crystal & symmetry & case & functional & remark & result \\
\hline
platinum adatom on molybdenum (100) & - & - & RPBE & the same calculation in r2SCAN+rVV10 missed its lab check on barriers & E$_a$ for hopping along the fast-diffusion direction 0.695 eV; E$_d$ (hopping, second easiest direction) 0.727 eV \\
the reaction Pt(CH3)2(CO)2* → Pt(CH2)(CH3)(CO)2* + H* on Si-terminated PtSi(011) (axes b < a < c) precovered with 3.8 N(CH3)2 per nm² & - & 1.58 nm² cell & optB88-vdW//rev-vdW-DF2 & the same calculation in rev-vdW-DF2 missed its lab check on clean surfaces' barriers & barrier height from the adsorbed reactant to the transition state 1.38 eV; E$_{TS}$ relative to the gas-phase reactant 0.50 eV; difference in gas-referenced transition-state energy between the covered and clean surfaces (covered − clean) 1.18 eV \\
zinc-blende boron arsenide & - & As vacancy, total magnetic moment 0 μB for q = +1 and 1 μB for q = 0 & HSE06 & the same atoms are lower as another defect; such barriers missed their lab check, and real ones can be far lower & classical barrier to hole trapping by the defect in charge state 0, from configuration-coordinate curves 2.09 eV; non-radiative hole-capture barrier by Marcus theory, starting from charge state 0 2.41 eV \\
(100)-oriented Si slab with a 2×1 reconstruction and every dimer atom singly terminated by Br & - & recoil ejection of Si from the surface, outward kick perpendicular to the surface on the Si atom (4 Si-Si surface bonds, 3.31 Å below the top atom), 1.18 nm² supercell at 0 K, one trajectory after 17.93 eV recoil & r2SCAN molecular dynamics & - & highest force resisting the escape of Si from the surface 6.49 eV/Å; vertical distance risen by Si at the point of strongest force 2.66 Å; zenith angle of the direction of travel as the ejected Si clears the surface 42 deg; parallel kinetic energy E$_∥$ of Si on clearing the surface 1.30 eV; lattice kinetic energy as the departing Si atom clears the slab 2.12 eV; largest slab-atom displacement at the moment the ejected Si comes clear 1.35 Å \\
amorphous InGaZnO4 with 6.9 OH per nm² & - & C atom (in C6H14O2Ti; bonded to H, O and 2 C; one of 2 alike) of the adsorbed product of the step O-H* + O-Ti(OiPr)3* → (O)2Ti(OiPr)2* + iPrOH (earlier: Ti(OiPr)4 binds at O-H and loses OiPr as iPrOH), coverage 0.86 per nm² & PBEsol ΔSCF on r2SCAN+rVV10 geometries & not checked against measurements; one small patch, and a learned potential made the glass; the surface is metastable, as it has a lower form; the product may have lower forms & core-level C 1s binding-energy shift (relative to C bonded to H, O and 2 C in gaseous Ti(OiPr)4) -0.54 eV \\
vanadium mononitride & No. 187 & substitutional Fe on the N site, chemical potentials bounded by the elemental phases or spontaneous vacancy formation, competing compounds not considered & RPBE on r2SCAN geometries & not checked against measurements & solution energy of Fe under V-rich conditions, relative to bulk Fe 5.12 eV; solution energy of Fe under N-rich conditions, relative to bulk Fe 7.07 eV \\
alpha-quartz germania & - & pair made of substitutional P on the Ge site and substitutional N on the O site, most stable geometry for each charge state & r2SCAN & not checked against measurements & lowest principal value of the force dipole tensor at defect charge q = 0 (positive when it dilates the crystal) -4.0 eV; intermediate eigenvalue of the elastic dipole tensor in charge state 0 (positive for lattice expansion) -2.0 eV; highest principal component of the elastic dipole tensor, P$_{max}$ (charge state 0, positive for expansion of the host) -0.3 eV \\
amorphous GaZnO_x (Ga/Zn = 2/1) & - & Ga atom (with a share of the trapped electrons; neighbours O at 1.89, 1.91 and 1.95 Å; nearest metal Ga at 2.47 Å; 4.14 Å from the defect) at interstitial H (charge -1; as a hydroxyl; nearest metals Ga at 2.5 Å, Ga at 2.7 Å, Ga at 3.1 Å, Ga at 3.3 Å and Ga at 3.3 Å) & LAK on r2SCAN geometries & such values missed their lab check; a learned potential made the glass; metals trap two of the electrons; includes a lasting rearrangement of the glass & gallium-71 quadrupolar coupling C_Q -28.0 MHz; asymmetry parameter η of the electric field gradient tensor 0.19 \\
the reaction Ru(dmbd)(CO)3* → Ru(dmbd)(CO)2* + CO* on Al-terminated RuAl(100) precovered with 1.2 dmbd per nm² & - & 1.61 nm² cell, dmbd: 2,3-dimethylbutadiene & harmonic transition-state theory on optB88-vdW//rev-vdW-DF2 & the same calculation in rev-vdW-DF2 missed its lab check on clean surfaces' barriers; the barrier may be far too high, as the path may not begin at the reactant's lowest pose; the saddle has no imaginary mode on a rigid slab; may be too fast, as any rise to the separated fragments isn't counted & 200 °C forward rate constant, log10(k/s⁻¹) 0.8; 300 °C forward rate constant, log10(k/s⁻¹) 2.6; 400 °C forward rate constant, log10(k/s⁻¹) 3.8 \\
β-phase Si$_3$N$_4$ (0001) surface with areal densities of 6.0 NH$_2$/nm² and 6.0 NH/nm² & - & band of the symmetric N-H stretch of hydrogen-bonded NH2 bonded to Si (one mode per cell) at the reacting site after the step N-H* + RuCp2 → N-Ru(C5H5)* + CpH, simulation cell of 1.5 nm² & PBEsol & not checked against measurements; the product may have lower forms & absolute IR intensity A per cell (E-field perpendicular to the surface) 1.2 km/mol \\
Ge dangling bond backed by two Ge atoms and one Si atom near the interface of SiO$_2$ on Si$_{0.25}$Ge$_{0.75}$(001) at its own lattice constant & - & 0.5 Å into the Si0.25Ge0.75 from interface 2, total charge 0, reaction: Ge• + NH3 → Ge-NH2 + H & r2SCAN & one path at one site in one model; the bonds that change differ from those named; the released atom ends up bonded, not free; the reactants have a lower arrangement; not checked against measurements & IS energy referenced to the separated reactants, neutral dangling bond and gas-phase NH$_3$ -0.12 eV \\
α-cristobalite SiO2(101) with 4.9 single silanols per nm² & - & O atom (in C2CoNO3; bonded to N; accepting an H bond from O) of the adsorbed product of the step Co(CO)3(NO) → Co(CO)2(NO)* + CO, coverage 0.61 per nm² & HSE06 ΔSCF on r2SCAN+rVV10 geometries & its lab check passed, but had no case like this; the product may have lower forms & BE(O 1s) relative to E$_{vac}$ of the surface prior to adsorption (single-line experimental calibration) 538.66 eV; O 1s relative binding energy (substrate line set to zero) 0.71 eV \\
baddeleyite (zirconium dioxide) & - & substitutional Os on the Zr site, charge +3, spin 1/2, about C1 symmetry, nucleus: O with 1 Os at 1.82 Å and 2 Zr at 2.30 to 2.32 Å, 1.82 Å from the atom with the most spin & HSE06 & - & ¹⁷O principal hyperfine coupling constant (smallest in magnitude) 5.97 MHz; ¹⁷O HFC principal value A$_{ii}$ (second largest in magnitude) 22.2 MHz; ¹⁷O A-tensor eigenvalue of largest magnitude -28.5 MHz; core-polarization contribution to the ¹⁷O isotropic hyperfine coupling constant 2.78 MHz \\
diamond-cubic germanium & No. 227 & pair made of H at an interstitial site and a substitutional S atom, at the measured lattice, charge +1, C3v symmetry, atom: the defect's S, with 1 H and 3 Ge as neighbours & r2SCAN & the cell may be too small & maximum eigenvalue of the atom's 3×3 on-site Hessian block (all other atoms frozen) 8.73 eV/Å²; second-largest eigenvalue of the single-atom Hessian (all other atoms frozen) 8.73 eV/Å²; minimum principal value of the onsite force-constant tensor Φ$_{ii}$ (all other atoms clamped) 3.02 eV/Å² \\
BaTiO$_3$ perovskite with 1 Ba→K and 1 Ti→Nb substitutions per 8 formula units & - & one fully relaxed SQS supercell, Cm symmetry, a$_{pc}$ ≤ b$_{pc}$ ≤ c$_{pc}$ & r2SCAN+rVV10 & not checked against measurements & lattice parameter a 4.006 Å; lattice parameter b 4.006 Å; c-axis length 4.010 Å; volume per f.u. 64.36 Å3; average cation–anion–cation bond angle between linked octahedra 172.6 deg; maximum lattice angle deviation from 90° 0.2 deg \\
solid Fe(C7H8BO2)(C5H5) (C7H8BO2 has SMILES c1cc[c-](B2OCCO2)c1) & - & molecular crystal, space group P212121, 4 formula units per primitive cell & r2SCAN+rVV10//rev-vdW-DF2 & the same calculation in rev-vdW-DF2 missed its lab check on differences between like compounds; melting and decomposition are ignored & log10 VP (Pa, 25 °C) -3.3; log10 VP (Pa, 75 °C) -0.4; log10 VP (Pa, 125 °C) 1.7; log10 VP (Pa, 175 °C) 3.3; sublimation temperature at 1 Torr vapor pressure 411 K \\
2H-aluminum nitride & - & pair made of the Al vacancy and substitutional Si on the Al site, q = +1, S = 3/2, approximately C1 symmetry & HSE06 & the ground state is unsure & total aluminum spin population 0.02 electrons; total nitrogen spin population 2.98 electrons; total silicon spin population 0.00 electrons \\
baddeleyite-type hafnia & - & pair made of H at an interstitial site and the Hf vacancy, total magnetic moment 1 μB for q = -2 and 0 μB for q = -3 & r2SCAN & one charge is never the lowest (negative U); such values missed their lab check & ħω_eff, charge state q = -2, along the -2/-3 configuration coordinate 31 meV; E(q = -3, R$_{eq}$ of q = -2) − E(q = -3, R$_{eq}$ of q = -3) 1.54 eV; Huang–Rhys factor S for relaxation in charge state -3 from the geometry of charge state -2 40; ħω_eff, charge state q = -3, along the -2/-3 configuration coordinate 34 meV; emission linewidth at 0 K for electron capture by the -2 charge state 0.56 eV \\
cubic Y2O3 & Ia-3 & Bi on Y's site, on the Y site with 6 O neighbours at a mean 2.28 Å, net spin 0 μB at charge +2 and 1 μB at charge +1 & DD-r2SCAN & one charge is never the lowest (negative U); the host also self-traps holes; such values missed their lab check & vertical optical emission energy, defect to valence band, charge +1 before capture 1.29 eV; vertical photoionization energy for hole emission from charge state +2 4.17 eV \\
amorphous GaZnO_x (Ga/Zn = 1/1) & - & O atom (bonded to 1 Ga and 2 Zn; 3.99 Å from the defect) at an O vacancy holding one H (charge +1; as H on metal; the missing O was bonded to 2 Ga and 1 Zn; nearest metals Ga at 1.8 Å, Ga at 1.9 Å, Zn at 2.6 Å, Zn at 2.9 Å and Ga at 3.3 Å) & r2SCAN & not checked against measurements; a learned potential made the glass; without the cell's charged background, about 0.2 eV higher per unit of positive charge; with the core hole its sign may differ & initial-state ΔBE(O 1s) vs. the O mean in the defect-free film -0.11 eV; change in the atom's initial-state O 1s binding energy on introducing the defect -0.10 eV \\
an O vacancy near the interface of orthorhombic Hf0.5Zr0.5O2(100) on amorphous Al2O3 & - & 1.3 Å into the amorphous Al2O3 from interface 1, total charge 0, reaction: the O vacancy + H2 → 2 H on its cations & HSE06 & one path at one site in one model; the reactants have a lower arrangement; not checked against measurements & E$_a$,fwd 0.14 eV; ΔE$_{rxn}$ -2.03 eV \\
pristine copper (111) substrate & - & W atom (in Cl4W; bonded to 4 Cl, and to 4 Cu of the surface) of the adsorbed product of the step WCl5 → WCl4* + Cl*, at a coverage of 1.14/nm² & r2SCAN on r2SCAN+rVV10 geometries & may be in another magnetic state; the product may have lower forms & Bader atomic charge q(W) in the electronic ground state 1.47 e; W Bader charge (core-hole state, incl. hole charge) 1.10 e; ground-state spin moment on the tungsten atom -0.01 Bohr magnetons; local spin moment of W in the presence of the core hole 1.80 Bohr magnetons; Bader electrons gained by the adsorbate upon core-hole creation (overestimates the charge transfer) 1.22 \\
amorphous In-Ga-Zn-O (In:Ga:Zn = 5:1:6) & - & In atom (bonded to 5 O at 2.08 to 2.38 Å), sample 6, generated by quenching, no defect introduced & LAK on r2SCAN geometries & such values missed their lab check, which had only other elements; a learned potential made the glass & ¹¹⁵In C_Q 291 MHz \\
aqueous [CeO(C2H5NO2)(H2O)5]²⁺ & - & pentagonal bipyramidal, singlet, ligand bound by 1 carboxyl O, protonated at amine N; ligand, in any protonation state: glycinate & B3LYP-D4/C-PCM with no outer waters & - & O–H bond length of the H with the most positive partial charge 0.971 Å; ZPE correction 535.6 kJ/mol; number of atoms coordinated to Ce 7 \\
the aqueous cleavage of the Si-F bond of Si(OH)3-F by water & - & 2 further explicit waters, in pure water, associative path & DLPNO-CCSD(T)/CBS//B3LYP-D4 plus ωB97M-V/SMD solvation & this method missed its lab check; in ωB97M-V/SMD it lies below a neighboring minimum, so is no barrier from that side & relative Gibbs energy of TS2 (2 H transfers, 25 °C, separated reactants = 0) 75.9 kJ/mol \\
4H-silicon carbide & - & pair made of substitutional F on the C site and a C-on-Si antisite defect, 4H polytype, charge -3, on the Si site with 4 C at 1.89 to 1.90 Å, atom: F with 1 C at 1.42 Å, part of the defect & r2SCAN & - & ground-state q$_{Bader}$(F) -0.67 e \\
niobium disilicide & No. 180 & Sn diffusing by the vacancy mechanism, substitutional on the Si site, paired with V_Si & PBEsol on r2SCAN geometries & not checked against measurements; activation energies built on it missed their lab check & migration energy along [1$\bar{1}$0] 1.00 eV; upper bound on the 3D migration barrier 1.06 eV; E$_{saddle}$,max (solute hops) − E$_{min}$ (solute–vacancy pair) 0.74 eV \\
amorphous InGaO_x (In/Ga = 1/2) & - & O atom (neighbours Ga at 1.80 Å (which has 4 O), Ga at 1.92 Å (4 O), In at 2.22 Å (6 O); 3.12 Å from the defect) at an O vacancy (charge 0; the missing O was bonded to 3 Ga; nearest metals Ga at 1.5 Å, Ga at 1.6 Å, Ga at 2.6 Å, In at 3.1 Å and Ga at 3.4 Å) & LAK ΔSCF on r2SCAN geometries & not checked against measurements; a learned potential made the glass & O 1s core-level binding energy shift relative to the O average in the defect-free film -0.03 eV \\
gaseous SnMe2(OMe)2 & - & name: dimethoxodimethyltin & G0W0@ωB97X-D3(BJ)//ωB97X-D3(BJ) & - & binding energy of occupied level 1 counted down from the HOMO, degenerate levels counted once 10.0 eV \\
cubic tantalum monocarbide & - & migration of the N$_{C}$–V$_{C}$ pair, path: the lowest for long-range travel & PBEsol & a rival form or path lies close; not checked against measurements & pressure derivative of the migration barrier, dE_m/dP 5.9 Å3; strain derivative of the migration barrier for biaxial strain in the (001) plane (tensile positive), minimum over orientations -303 meV/%; strain derivative of the migration barrier for biaxial strain in the (001) plane (tensile positive), maximum over orientations -151 meV/%; min. dE_m/dε over orientations (uniaxial stress ∥ [100], tensile ε > 0) -144 meV/%; maximum strain derivative of the migration barrier over orientations, uniaxial stress along [100] (tensile strain positive) -14 meV/% \\
V_O + 2 F near the a-ZrO$_2$/a-SiO$_2$ interface & - & 1.2 Å from interface 1 on the amorphous ZrO$_2$ side & HSE06 & one site in one model; the defect moves or rebonds away from this site; a lower structure may be missing; not checked against measurements & passivation reaction energy referenced to F$_2$ molecules, with the Fermi level at mid-gap of amorphous ZrO$_2$ (negative = exothermic) -6.50 eV; energy of the passivation reaction with 2 HF that releases H$_2$ (negative = exothermic), E$_F$ at midgap of amorphous ZrO$_2$ -0.69 eV \\
the reaction SiH4* → SiH3* + H* on Co/Si-terminated CoSi(100) precovered with 3.2 Me-amd per nm² & - & 1.56 nm² cell, Me-amd: N,N'-dimethylacetamidinate & r2SCAN+rVV10//rev-vdW-DF2 & the same calculation in rev-vdW-DF2 missed its lab check on clean surfaces' barriers; the layer has a lower arrangement that the search missed; the slab's lower magnetic state isn't used & E$_{TS}$ relative to the gas-phase reactant -0.75 eV \\